{"compound": "TiO2 in the rutile structure with Ti partially replaced by Bi and Ta (1 and 1, respectively, in 16 formula units)", "system": "stress-free P1 cell, most stable atomic arrangement found, axes from the ideal rutile unit cell (a ≤ b)", "method": "PBEsol on r2SCAN+rVV10 geometries", "remark": "not checked against measurements; the rutile cell can't hold a distortion that may lower it", "mean Z*aa(Ta) [e]": 7.20, "⟨Z*bb⟩ of Ta [e]": 7.16, "⟨Z*cc⟩ of Ta [e]": 8.91, "mean Z*aa(O) [e]": -3.08, "⟨Z*bb⟩ of O [e]": -3.08, "⟨Z*cc⟩ of O [e]": -3.69}